{"compound": "hydroxylated monoclinic ZrO2(-111), with 4.5 bridging OH per nm²", "system": "Zr atom (in C7H12NZr; bonded to H, N and 5 C, and to 2 O of the surface) of the adsorbed product of the step O-Zr(C5H5)(NMe2)2* → O-ZrH(C5H5)(NMe2)* + MeN=CH2 (earlier: ZrCp(NMe2)3 binds at O-H and loses NMe2 as HNMe2), coverage 0.75 per nm²", "method": "HSE06 ΔSCF on r2SCAN+rVV10 geometries", "remark": "its lab check passed, but had no case like this; its calibration, in a metal, may not carry over; the product may have lower forms; less sure for a transition metal in a compound", "binding energy E_b of the zirconium 3d5/2 level with respect to the vacuum level of the surface without adsorbates (calibrated to one measured line) [eV]": 185.35}